Relaxed structures from a DFT study of ZrCl4 adsorbed on fluorinated rutile GeO2(110), with 5.6 terminal F and 5.6 bridging F per nm²

They can include metastable forms and reference structures, such as a clean host or a free molecule. Learned potentials proposed many of the starting structures, and made any amorphous part.

A slab (Cl4F24Ge48O84Zr), relaxed in r2SCAN+rVV10 with the first 78 atoms held:
161
Lattice="10.6193 0 0 3.3333 10.0826 0 0 0 34" pbc="T T F"
F 0.001 0 5
F 2.326 1.68 5
F 4.652 3.361 5
F 6.977 5.042 5
F 9.302 6.722 5
F 11.627 8.402 5
F 6.473 0.841 5.663
F 8.798 2.521 5.663
F 11.123 4.201 5.662
F 2.83 5.882 5.662
F 5.155 7.562 5.662
F 7.481 9.243 5.663
Ge 0 0.001 6.717
Ge 2.326 1.681 6.717
Ge 4.651 3.361 6.717
Ge 6.977 5.042 6.717
Ge 9.302 6.722 6.717
Ge 11.627 8.403 6.717
O 8.725 0.173 6.83
O 4.22 1.508 6.831
O 11.05 1.853 6.83
O 6.546 3.189 6.831
O 2.756 3.534 6.83
O 8.871 4.869 6.831
O 5.082 5.214 6.83
O 11.197 6.55 6.83
O 7.407 6.895 6.83
O 2.903 8.23 6.83
O 9.733 8.575 6.83
O 5.228 9.91 6.83
Ge 5.31 0.001 6.934
Ge 7.635 1.681 6.933
Ge 9.961 3.361 6.933
Ge 1.667 5.042 6.933
Ge 3.992 6.722 6.933
Ge 6.318 8.403 6.933
O 6.473 0.841 8.081
O 8.798 2.521 8.082
O 11.123 4.201 8.081
O 2.829 5.882 8.081
O 5.155 7.562 8.081
O 7.48 9.243 8.081
O 0.001 0 8.687
O 2.326 1.681 8.687
O 4.651 3.361 8.687
O 6.977 5.042 8.687
O 9.302 6.722 8.687
O 11.628 8.402 8.687
Ge 1.163 0.841 9.883
Ge 3.489 2.521 9.883
Ge 5.814 4.201 9.883
Ge 8.139 5.882 9.883
Ge 10.465 7.562 9.883
Ge 12.79 9.243 9.883
O 8.341 0.704 9.957
Ge 6.473 0.841 10.008
O 4.604 0.977 9.957
O 10.666 2.385 9.957
Ge 8.798 2.521 10.009
O 6.93 2.657 9.957
O 2.373 4.065 9.957
Ge 11.123 4.201 10.009
O 9.255 4.338 9.958
O 4.698 5.745 9.957
Ge 2.83 5.882 10.008
O 11.581 6.018 9.957
O 7.023 7.426 9.957
Ge 5.155 7.562 10.008
O 3.287 7.699 9.958
O 9.349 9.106 9.957
Ge 7.481 9.243 10.008
O 5.612 9.379 9.957
O 0 0.001 11.112
O 2.326 1.681 11.112
O 4.651 3.361 11.112
O 6.976 5.042 11.112
O 9.302 6.722 11.112
O 11.627 8.403 11.112
O 6.473 0.841 11.884
O 8.797 2.52 11.885
O 11.123 4.2 11.886
O 2.831 5.883 11.885
O 5.156 7.562 11.884
O 7.48 9.242 11.884
Ge 0 0 12.986
O 8.752 0.137 13.042
O 4.194 1.545 13.038
Ge 2.326 1.682 12.99
O 11.076 1.818 13.04
O 6.519 3.226 13.041
Ge 4.65 3.361 12.99
O 2.781 3.5 13.035
O 8.845 4.905 13.039
Ge 6.976 5.042 12.986
O 5.107 5.178 13.04
O 11.172 6.583 13.035
Ge 9.303 6.723 12.99
O 7.434 6.858 13.041
O 2.877 8.266 13.039
Ge 11.627 8.402 12.99
O 9.759 8.538 13.038
O 5.201 9.947 13.041
Ge 5.31 0 13.111
Ge 7.636 1.681 13.115
Ge 9.96 3.361 13.111
Ge 1.667 5.042 13.106
Ge 3.993 6.723 13.111
Ge 6.317 8.402 13.115
O 6.472 0.84 14.307
O 8.804 2.525 14.309
O 11.127 4.204 14.311
O 2.826 5.879 14.311
O 5.149 7.558 14.309
O 7.481 9.243 14.307
O 0 0 14.913
O 2.323 1.693 14.912
O 4.64 3.368 14.912
O 6.976 5.042 14.913
O 9.313 6.716 14.912
O 11.63 8.39 14.912
Ge 1.167 0.836 16.059
Ge 3.494 2.514 16.077
Ge 5.818 4.197 16.059
Ge 8.135 5.887 16.059
Ge 10.46 7.569 16.077
Ge 12.786 9.248 16.059
O 8.37 0.676 16.152
O 4.579 1.012 16.161
O 10.7 2.362 16.187
O 6.912 2.694 16.152
O 2.395 4.034 16.199
O 9.244 4.377 16.187
O 4.709 5.707 16.188
O 11.558 6.05 16.199
O 7.041 7.389 16.153
O 3.253 7.721 16.187
O 9.374 9.072 16.161
O 5.583 9.407 16.152
Ge 6.475 0.842 16.278
Ge 8.797 2.521 16.283
Ge 11.122 4.2 16.265
Ge 2.831 5.883 16.266
Ge 5.156 7.563 16.282
Ge 7.478 9.241 16.278
F 0 0.001 17.324
F 2.315 1.646 17.312
F 4.688 3.36 17.312
F 6.977 5.042 17.324
F 9.265 6.723 17.312
F 11.638 8.438 17.312
F 6.479 0.845 17.989
F 8.806 2.527 17.998
F 11.16 4.228 18.039
F 2.792 5.855 18.04
F 5.146 7.556 17.997
F 7.474 9.239 17.989
Cl 3.052 3.131 19.652
Cl 10.907 6.956 19.652
Zr 12.28 5.037 20.095
Cl 10.768 3.945 21.469
Cl 3.144 6.109 21.517

A slab (Cl4F24Ge48O84Zr), relaxed in r2SCAN+rVV10 with the first 78 atoms held:
161
Lattice="10.6193 0 0 3.3333 10.0826 0 0 0 34" pbc="T T F"
F 0.001 0 5
F 2.326 1.68 5
F 4.652 3.361 5
F 6.977 5.042 5
F 9.302 6.722 5
F 11.627 8.402 5
F 6.473 0.841 5.663
F 8.798 2.521 5.663
F 11.123 4.201 5.662
F 2.83 5.882 5.662
F 5.155 7.562 5.662
F 7.481 9.243 5.663
Ge 0 0.001 6.717
Ge 2.326 1.681 6.717
Ge 4.651 3.361 6.717
Ge 6.977 5.042 6.717
Ge 9.302 6.722 6.717
Ge 11.627 8.403 6.717
O 8.725 0.173 6.83
O 4.22 1.508 6.831
O 11.05 1.853 6.83
O 6.546 3.189 6.831
O 2.756 3.534 6.83
O 8.871 4.869 6.831
O 5.082 5.214 6.83
O 11.197 6.55 6.83
O 7.407 6.895 6.83
O 2.903 8.23 6.83
O 9.733 8.575 6.83
O 5.228 9.91 6.83
Ge 5.31 0.001 6.934
Ge 7.635 1.681 6.933
Ge 9.961 3.361 6.933
Ge 1.667 5.042 6.933
Ge 3.992 6.722 6.933
Ge 6.318 8.403 6.933
O 6.473 0.841 8.081
O 8.798 2.521 8.082
O 11.123 4.201 8.081
O 2.829 5.882 8.081
O 5.155 7.562 8.081
O 7.48 9.243 8.081
O 0.001 0 8.687
O 2.326 1.681 8.687
O 4.651 3.361 8.687
O 6.977 5.042 8.687
O 9.302 6.722 8.687
O 11.628 8.402 8.687
Ge 1.163 0.841 9.883
Ge 3.489 2.521 9.883
Ge 5.814 4.201 9.883
Ge 8.139 5.882 9.883
Ge 10.465 7.562 9.883
Ge 12.79 9.243 9.883
O 8.341 0.704 9.957
Ge 6.473 0.841 10.008
O 4.604 0.977 9.957
O 10.666 2.385 9.957
Ge 8.798 2.521 10.009
O 6.93 2.657 9.957
O 2.373 4.065 9.957
Ge 11.123 4.201 10.009
O 9.255 4.338 9.958
O 4.698 5.745 9.957
Ge 2.83 5.882 10.008
O 11.581 6.018 9.957
O 7.023 7.426 9.957
Ge 5.155 7.562 10.008
O 3.287 7.699 9.958
O 9.349 9.106 9.957
Ge 7.481 9.243 10.008
O 5.612 9.379 9.957
O 0 0.001 11.112
O 2.326 1.681 11.112
O 4.651 3.361 11.112
O 6.976 5.042 11.112
O 9.302 6.722 11.112
O 11.627 8.403 11.112
O 6.471 0.84 11.885
O 8.798 2.521 11.883
O 11.125 4.203 11.885
O 2.83 5.882 11.884
O 5.155 7.562 11.884
O 7.48 9.242 11.884
Ge 0 0.001 12.989
O 8.751 0.139 13.039
O 4.193 1.544 13.041
Ge 2.324 1.681 12.989
O 11.075 1.819 13.039
O 6.52 3.225 13.036
Ge 4.651 3.361 12.989
O 2.782 3.498 13.041
O 8.845 4.904 13.036
Ge 6.976 5.042 12.99
O 5.109 5.178 13.04
O 11.171 6.587 13.041
Ge 9.302 6.722 12.989
O 7.433 6.858 13.04
O 2.876 8.268 13.038
Ge 11.628 8.404 12.989
O 9.759 8.539 13.041
O 5.201 9.948 13.038
Ge 5.308 -0.001 13.113
Ge 7.634 1.681 13.107
Ge 9.961 3.363 13.107
Ge 1.669 5.043 13.113
Ge 3.993 6.723 13.113
Ge 6.317 8.403 13.113
O 6.476 0.843 14.308
O 8.795 2.526 14.305
O 11.121 4.199 14.308
O 2.828 5.885 14.307
O 5.154 7.564 14.307
O 7.478 9.245 14.307
O 10.618 0.002 14.915
O 2.317 1.683 14.916
O 4.658 3.357 14.912
O 6.981 5.035 14.917
O 9.304 6.714 14.912
O 11.628 8.412 14.916
Ge 1.162 0.837 16.069
Ge 3.488 2.521 16.059
O 2.402 4.03 16.144
Ge 5.81 4.205 16.067
Ge 8.137 5.886 16.067
Ge 10.465 7.562 16.06
O 9.373 9.068 16.145
Ge 12.794 9.243 16.069
O 8.379 0.686 16.185
O 4.579 1.013 16.168
O 10.672 2.344 16.185
O 6.903 2.691 16.176
O 9.231 4.373 16.177
O 4.724 5.711 16.16
O 11.554 6.053 16.168
O 7.048 7.39 16.16
O 3.26 7.734 16.164
O 5.587 9.415 16.164
Ge 6.472 0.834 16.268
Ge 8.79 2.532 16.258
Ge 11.13 4.2 16.268
Ge 2.831 5.881 16.279
Ge 5.154 7.563 16.28
Ge 7.481 9.241 16.279
F 2.32 1.684 17.33
F 4.639 3.364 17.324
F 6.975 5.044 17.333
F 9.304 6.734 17.324
F 11.626 8.409 17.33
F 3.34 10.074 17.332
F 6.501 0.783 17.982
F 8.734 2.609 18.02
F 11.17 4.156 17.982
F 2.832 5.873 17.993
F 5.156 7.561 17.994
F 7.488 9.238 17.993
Cl 6.175 2.948 20.015
Cl 9.222 5.132 20.021
Cl 9.834 1.05 20.267
Zr 8.466 2.968 20.494
Cl 8.396 3.06 22.806

A slab (Cl4F24Ge48O84Zr), relaxed in r2SCAN+rVV10 with the first 78 atoms held:
161
Lattice="10.6193 0 0 3.3333 10.0826 0 0 0 34" pbc="T T F"
F 0.001 0 5
F 2.326 1.68 5
F 4.652 3.361 5
F 6.977 5.042 5
F 9.302 6.722 5
F 11.627 8.402 5
F 6.473 0.841 5.663
F 8.798 2.521 5.663
F 11.123 4.201 5.662
F 2.83 5.882 5.662
F 5.155 7.562 5.662
F 7.481 9.243 5.663
Ge 0 0.001 6.717
Ge 2.326 1.681 6.717
Ge 4.651 3.361 6.717
Ge 6.977 5.042 6.717
Ge 9.302 6.722 6.717
Ge 11.627 8.403 6.717
O 8.725 0.173 6.83
O 4.22 1.508 6.831
O 11.05 1.853 6.83
O 6.546 3.189 6.831
O 2.756 3.534 6.83
O 8.871 4.869 6.831
O 5.082 5.214 6.83
O 11.197 6.55 6.83
O 7.407 6.895 6.83
O 2.903 8.23 6.83
O 9.733 8.575 6.83
O 5.228 9.91 6.83
Ge 5.31 0.001 6.934
Ge 7.635 1.681 6.933
Ge 9.961 3.361 6.933
Ge 1.667 5.042 6.933
Ge 3.992 6.722 6.933
Ge 6.318 8.403 6.933
O 6.473 0.841 8.081
O 8.798 2.521 8.082
O 11.123 4.201 8.081
O 2.829 5.882 8.081
O 5.155 7.562 8.081
O 7.48 9.243 8.081
O 0.001 0 8.687
O 2.326 1.681 8.687
O 4.651 3.361 8.687
O 6.977 5.042 8.687
O 9.302 6.722 8.687
O 11.628 8.402 8.687
Ge 1.163 0.841 9.883
Ge 3.489 2.521 9.883
Ge 5.814 4.201 9.883
Ge 8.139 5.882 9.883
Ge 10.465 7.562 9.883
Ge 12.79 9.243 9.883
O 8.341 0.704 9.957
Ge 6.473 0.841 10.008
O 4.604 0.977 9.957
O 10.666 2.385 9.957
Ge 8.798 2.521 10.009
O 6.93 2.657 9.957
O 2.373 4.065 9.957
Ge 11.123 4.201 10.009
O 9.255 4.338 9.958
O 4.698 5.745 9.957
Ge 2.83 5.882 10.008
O 11.581 6.018 9.957
O 7.023 7.426 9.957
Ge 5.155 7.562 10.008
O 3.287 7.699 9.958
O 9.349 9.106 9.957
Ge 7.481 9.243 10.008
O 5.612 9.379 9.957
O 0 0.001 11.112
O 2.326 1.681 11.112
O 4.651 3.361 11.112
O 6.976 5.042 11.112
O 9.302 6.722 11.112
O 11.627 8.403 11.112
O 6.472 0.843 11.884
O 8.797 2.522 11.885
O 11.122 4.203 11.884
O 2.828 5.882 11.885
O 5.154 7.564 11.883
O 7.481 9.245 11.885
Ge 10.619 0.002 12.989
O 8.751 0.137 13.037
O 4.193 1.546 13.041
Ge 2.324 1.681 12.989
O 11.076 1.817 13.037
O 6.519 3.227 13.041
Ge 4.65 3.363 12.989
O 2.781 3.498 13.04
O 8.843 4.907 13.041
Ge 6.976 5.043 12.99
O 5.107 5.181 13.035
O 11.17 6.588 13.041
Ge 9.3 6.723 12.989
O 7.432 6.86 13.035
O 2.877 8.267 13.039
Ge 11.627 8.404 12.989
O 9.759 8.541 13.04
O 5.202 9.946 13.039
Ge 5.311 0.003 13.113
Ge 7.635 1.682 13.113
Ge 9.959 3.362 13.113
Ge 12.283 5.042 13.113
Ge 3.991 6.722 13.106
Ge 6.318 8.404 13.106
O 6.474 0.84 14.306
O 8.798 2.521 14.307
O 11.124 4.2 14.307
O 2.831 5.886 14.308
O 5.157 7.56 14.304
O 7.476 9.243 14.308
O 10.618 0.003 14.915
O 2.322 1.676 14.916
O 4.646 3.373 14.912
O 6.969 5.052 14.917
O 9.292 6.731 14.911
O 11.633 8.404 14.915
Ge 1.157 0.844 16.069
O 4.577 1.02 16.143
Ge 3.485 2.525 16.059
Ge 5.813 4.201 16.067
Ge 8.14 5.882 16.067
O 11.549 6.057 16.142
Ge 10.463 7.566 16.059
Ge 12.789 9.25 16.068
O 8.363 0.672 16.165
O 10.691 2.354 16.165
O 6.902 2.697 16.159
O 2.397 4.034 16.169
O 9.226 4.376 16.159
O 4.719 5.714 16.177
O 7.048 7.396 16.178
O 3.279 7.744 16.183
O 9.371 9.074 16.169
O 5.572 9.401 16.183
Ge 6.47 0.846 16.279
Ge 8.796 2.524 16.28
Ge 11.12 4.206 16.279
Ge 2.82 5.887 16.267
Ge 5.16 7.556 16.257
Ge 7.479 9.253 16.268
F 10.611 0.012 17.332
F 2.325 1.678 17.33
F 4.647 3.353 17.325
F 6.976 5.043 17.332
F 9.312 6.723 17.323
F 11.631 8.403 17.329
F 6.462 0.85 17.993
F 8.793 2.528 17.994
F 11.118 4.216 17.993
F 2.779 5.933 17.981
F 5.215 7.481 18.02
F 7.448 9.306 17.982
Cl 4.726 4.972 20.025
Cl 7.784 7.14 20.014
Cl 4.14 9.06 20.265
Zr 5.494 7.132 20.494
Cl 5.564 7.044 22.807

A slab (Cl4F24Ge48O84Zr), relaxed in r2SCAN+rVV10 with the first 78 atoms held:
161
Lattice="10.6193 0 0 3.3333 10.0826 0 0 0 34" pbc="T T F"
F 0.001 0 5
F 2.326 1.68 5
F 4.652 3.361 5
F 6.977 5.042 5
F 9.302 6.722 5
F 11.627 8.402 5
F 6.473 0.841 5.663
F 8.798 2.521 5.663
F 11.123 4.201 5.662
F 2.83 5.882 5.662
F 5.155 7.562 5.662
F 7.481 9.243 5.663
Ge 0 0.001 6.717
Ge 2.326 1.681 6.717
Ge 4.651 3.361 6.717
Ge 6.977 5.042 6.717
Ge 9.302 6.722 6.717
Ge 11.627 8.403 6.717
O 8.725 0.173 6.83
O 4.22 1.508 6.831
O 11.05 1.853 6.83
O 6.546 3.189 6.831
O 2.756 3.534 6.83
O 8.871 4.869 6.831
O 5.082 5.214 6.83
O 11.197 6.55 6.83
O 7.407 6.895 6.83
O 2.903 8.23 6.83
O 9.733 8.575 6.83
O 5.228 9.91 6.83
Ge 5.31 0.001 6.934
Ge 7.635 1.681 6.933
Ge 9.961 3.361 6.933
Ge 1.667 5.042 6.933
Ge 3.992 6.722 6.933
Ge 6.318 8.403 6.933
O 6.473 0.841 8.081
O 8.798 2.521 8.082
O 11.123 4.201 8.081
O 2.829 5.882 8.081
O 5.155 7.562 8.081
O 7.48 9.243 8.081
O 0.001 0 8.687
O 2.326 1.681 8.687
O 4.651 3.361 8.687
O 6.977 5.042 8.687
O 9.302 6.722 8.687
O 11.628 8.402 8.687
Ge 1.163 0.841 9.883
Ge 3.489 2.521 9.883
Ge 5.814 4.201 9.883
Ge 8.139 5.882 9.883
Ge 10.465 7.562 9.883
Ge 12.79 9.243 9.883
O 8.341 0.704 9.957
Ge 6.473 0.841 10.008
O 4.604 0.977 9.957
O 10.666 2.385 9.957
Ge 8.798 2.521 10.009
O 6.93 2.657 9.957
O 2.373 4.065 9.957
Ge 11.123 4.201 10.009
O 9.255 4.338 9.958
O 4.698 5.745 9.957
Ge 2.83 5.882 10.008
O 11.581 6.018 9.957
O 7.023 7.426 9.957
Ge 5.155 7.562 10.008
O 3.287 7.699 9.958
O 9.349 9.106 9.957
Ge 7.481 9.243 10.008
O 5.612 9.379 9.957
O 0 0.001 11.112
O 2.326 1.681 11.112
O 4.651 3.361 11.112
O 6.976 5.042 11.112
O 9.302 6.722 11.112
O 11.627 8.403 11.112
O 6.475 0.842 11.886
O 8.796 2.519 11.885
O 11.122 4.2 11.886
O 2.833 5.883 11.883
O 5.156 7.561 11.884
O 7.481 9.242 11.882
Ge 0.001 0.001 12.992
O 8.753 0.136 13.041
O 4.193 1.544 13.042
Ge 2.324 1.679 12.989
O 11.075 1.817 13.034
O 6.521 3.224 13.041
Ge 4.653 3.36 12.986
O 2.783 3.498 13.037
O 8.847 4.902 13.036
Ge 6.979 5.04 12.99
O 5.111 5.178 13.04
O 11.173 6.583 13.039
Ge 9.303 6.72 12.988
O 7.435 6.856 13.039
O 2.878 8.267 13.043
Ge 11.629 8.402 12.988
O 9.761 8.536 13.04
O 5.201 9.946 13.039
Ge 7.642 1.683 13.123
Ge 9.953 3.353 13.113
Ge 1.671 5.042 13.101
Ge 3.995 6.722 13.113
Ge 6.318 8.401 13.111
Ge 8.644 10.081 13.107
O 6.478 0.836 14.305
O 8.806 2.521 14.324
O 11.124 4.195 14.303
O 2.829 5.879 14.305
O 5.157 7.561 14.307
O 7.481 9.239 14.301
O 10.617 0.017 14.923
O 2.306 1.691 14.911
O 4.652 3.365 14.909
O 6.989 5.035 14.919
O 9.308 6.706 14.911
O 11.63 8.404 14.915
Ge 3.494 2.514 16.049
Ge 1.169 0.837 16.086
O 4.579 1.008 16.127
Ge 5.813 4.204 16.062
Ge 8.139 5.889 16.072
Ge 10.463 7.564 16.059
O 9.373 9.064 16.141
Ge 12.795 9.241 16.065
O 8.367 0.671 16.184
O 10.692 2.359 16.224
O 6.901 2.69 16.16
O 2.397 4.028 16.162
Ge 11.135 4.205 16.225
O 9.246 4.373 16.203
O 4.726 5.709 16.159
O 11.554 6.047 16.162
O 7.049 7.391 16.157
O 3.262 7.733 16.156
O 5.586 9.414 16.158
Ge 6.464 0.832 16.254
Ge 2.835 5.884 16.273
Ge 5.157 7.563 16.278
Ge 7.481 9.242 16.272
Ge 8.792 2.522 16.353
F 2.374 1.673 17.311
F 4.651 3.358 17.323
F 6.975 5.046 17.331
F 9.303 6.737 17.321
F 11.628 8.396 17.328
F 3.333 10.071 17.336
F 6.413 0.804 17.969
F 11.189 4.245 17.995
F 2.827 5.882 17.987
F 5.154 7.558 17.991
F 7.481 9.244 17.984
Cl 8.65 2.537 18.526
F 0.832 1.951 19.266
Cl 9.495 5.47 20.122
Zr 10.925 3.541 20.222
Cl 2.367 4.365 20.926
Cl 9.953 2.485 22.058
